Crystal	System	Method	Remark	Quadrupole coupling C_Q of ¹⁷O [MHz]	Field-gradient asymmetry η
low-density a-InGaZnO$_4$ (ρ = 5.24 g/cm³)	O atom (bonded to 1 In and 2 Zn; 2.64 Å from the defect) at an O vacancy holding two H (charge +2; as one H on metal and a hydroxyl; the missing O was bonded to 2 Ga and 1 Zn; nearest metals Ga at 1.8 Å, Zn at 2.0 Å, Ga at 2.7 Å, Zn at 3.1 Å and Zn at 3.6 Å)	DFT (r2SCAN)	such values missed their lab check; a learned potential made the glass	4.01	0.46